Within PBEsol on HSE06 geometries, B on Mg's site next to B on Mg's site in MgO (space group Fm-3m) (charge +1, spin 1/2, about C2 symmetry, nucleus: Mg with 6 O at 2.00 to 2.15 Å and 1 B at 2.43 Å, 2.43 Å from the atom with the most spin, mean of 2 alike) (remark: this charge is never the stable one; the isotropic part lacks core polarization) is found to have an isotropic ²⁵Mg hyperfine coupling a of -1.65 MHz and an axial ²⁵Mg hyperfine coupling b (A∥ = a + 2b) of -0.17 MHz.